Simulation summary

formula, space group, system, functional, remark, result
monoclinic hafnium oxide, P21/c, interstitial H, r2SCAN meta-GGA, -, Bader charge of the H atom (defect charge +1) 0.59 e; Bader charge of the H atom (defect charge -1) -0.53 e
silicon carbodiimide nitride (Si2CN4), Aea2, interstitial H, r2SCAN meta-GGA, -, Bader charge of the H atom (defect charge +1) 0.43 e; Bader charge of the H atom (defect charge -1) -0.03 e
beta-Si3N4, P63/m, interstitial H, r2SCAN meta-GGA, -, Bader charge of the H atom (defect charge +1) 0.45 e; Bader charge of the H atom (defect charge -1) -0.80 e
interstitial H atom in a symmetric Ru(0001)/amorphous HfO2/Ru(0001) structure, -, "3.2 Å inside the electrode from interface 1, 10.5×10¹³ per cm²", LAK, one site in one model, Bader charge of the H atom -0.31 e
zinc-blende GeSi, F-43m, interstitial H, r2SCAN meta-GGA, -, Bader charge of the H atom (defect charge +1) -0.64 e; Bader charge of the H atom (defect charge -1) -0.66 e
α-Al2O3, R-3c, interstitial H, r2SCAN meta-GGA, -, Bader charge of the H atom (defect charge +1) 0.60 e; Bader charge of the H atom (defect charge -1) -0.80 e
rhombohedral yttrium oxyfluoride, R-3m, H replacing O, r2SCAN meta-GGA, "this charge state isn't settled; may be far off, from a poor partition", Bader charge of the H atom (defect charge -2) -0.70 e; Bader charge of the H atom (defect charge -3) -0.69 e
interstitial H in a TaN(001)/a-HfO2/TaN(001) stack, -, "3.2 Å inside the electrode from interface 1, 8.0×10¹³ per cm²", LAK, one site in one model, Bader charge of the H atom -0.61 e
α-aluminum fluoride, -, H replacing F, r2SCAN meta-GGA, -, Bader charge of the H atom (defect charge +2) 0.75 e; Bader charge of the H atom (defect charge 0) -0.77 e
interstitial H in a stack of orthorhombic Hf0.5Zr0.5O2 between W(001) electrodes, -, "3.0 Å inside the electrode from interface 1, 7.5×10¹³ per cm²", LAK, one site in one model, Bader charge of the H atom -0.66 e
zirconia (ZrO2), Pca21, "H replacing O, on the 4a site with 3 Zr + 1 O neighbours at a mean 2.23 Å", r2SCAN meta-GGA, -, Bader charge of the H atom (defect charge +1) -0.65 e; Bader charge of the H atom (defect charge -1) -0.70 e
cubic strontium titanate, -, H replacing O, r2SCAN meta-GGA, -, Bader charge of the H atom (defect charge +1) -0.66 e